Within DD-PBE0 on HSE06 geometries, a substitutional In impurity at the Ga site adjacent to a F interstitial (In_Ga–F_i) in wurtzite GaN (charge 0, spin 1/2, about C1 symmetry, nucleus: F with 2 Ga at 1.86 to 2.01 Å, part of the defect, 2.19 Å from the atom with the most spin) (remark: this charge is never the stable one) is found to have an a_iso(¹⁹F) of 259 MHz, an anisotropic hf coupling A_aniso of ¹⁹F (A∥ = A_iso + 2A_aniso) of 137 MHz and a ∫(ρ↑ − ρ↓) dV over the atom's Voronoi cell of 0.070 electrons. C49-TiSi2(021), Si-terminated, with one Si at 5.1 Å depth replaced by Hf (lattice parameters a < c < b) was studied in r2SCAN+rVV10 on rescaled rev-vdW-DF2 geometries (remark: the same calculation in rev-vdW-DF2 missed its lab check on pure metals; the real surface would probably be partly covered by its own adatoms), where its energy to replace one silicon atom with hafnium using the elemental solids as reservoirs equals 1.98 eV. One impact of a neutral 25 eV He atom on amorphous Si3N4 bearing fluorine and NH in a rearranged geometry (normal-incidence trajectory, lateral offset 1.77 Å from H (0.7 Å above top) and 1.30 Å from N (at top), T = 0 K, depths from the top host atom (positive into the slab)) was studied in r2SCAN molecular dynamics (remark: one trajectory, not a mean; a learned potential made the glass), where its kinetic energy of the target slab 11.9 fs into the simulation equals 1.55 eV, its kinetic energy of the target slab 13.1 fs into the simulation equals 2.64 eV, its kinetic energy of the target slab 27.5 fs into the simulation equals 3.40 eV, its kinetic energy of the target slab 42.1 fs into the simulation equals 4.91 eV, its kinetic energy of the target slab 55 fs into the simulation equals 5.79 eV and its kinetic energy of the target slab 70.4 fs into the simulation equals 5.16 eV. Within harmonic transition-state theory on RPBE//rev-vdW-DF2, the reaction SiHCl3* → SiHCl2* + Cl* on Si-terminated tetragonal MoSi2(112) precovered with 3.6 (Cp) per nm² (periodic surface cell of 1.65 square nanometres) (remark: the barrier may be too high, as the path starts above the reactants' lowest state; the layer rearranges into a higher form than its reference, and a lower one may exist; the search may have missed a lower arrangement of the layer; DFT didn't follow the whole path; the reactant is unbound in this method, so this means little) is found to have a log10 of the forward rate constant in s⁻¹ at 200 °C of -20.6, a log10 of the forward rate constant in s⁻¹ at 300 °C of -15.0 and a log10 of the forward rate constant in s⁻¹ at 400 °C of -11.0. Within DFT (r2SCAN), Cr on Al's site in zinc-blende AlAs (space group F-43m) (net spin 3 μB at charge 0 and 4 μB at charge -1) (remark: this method missed its lab check) is found to have a (0/−1) defect level above the top of the valence band of 1.05 eV and a (0/−1) defect level below the bottom of the conduction band of 0.76 eV. A Sn atom (in C8H21N2Sn; bonded to 2 N and C, and to 2 O of the surface) of the adsorbed product of the step O-H* + Sn(tBu)(NMe2)3 → O-Sn(tBu)(NMe2)2* + HNMe2 on hydroxylated wurtzite ZnO(0001) with a bridging OH density of 5.6 × 10¹⁴ cm⁻² (areal coverage of 0.92 per square nanometer) was studied in r2SCAN on r2SCAN+rVV10 geometries (remark: the slab has an unscreened polarization field; the product may have lower forms), where its ground-state q_Bader(Sn) equals 2.04 e, its final-state Bader charge of Sn, including the core-hole charge equals 2.20 e and its adsorbate's uptake of Bader electrons in response to core ionisation (overstates the charge transfer) equals 0.34. interstitially incorporated Sc in amorphous Si2N2O (charge +2, Fermi level at the gap centre, ⟨lowest-energy site⟩ averaged over the simulation cells) was studied in DFT (r2SCAN) (remark: not checked against measurements; a learned potential made the glass; charge or spin leaves the guest in some cells; the guest binds to a flaw of the glass in some cells; the glass settled further in some cells), where its dissolution energy relative to bulk Sc equals -0.01 eV and its solution energy relative to a free Sc atom equals -4.02 eV. Within DFT-PBEsol, Ni at the fcc Rh Σ7 (321)[-111] symmetric tilt GB (one solute per 0.81 nm² of boundary area) (remark: the same calculation in r2SCAN missed its lab check) is found to have a lowest segregation energy, referenced to a substitutional site in bulk Rh (negative values favour segregation) of -0.33 eV.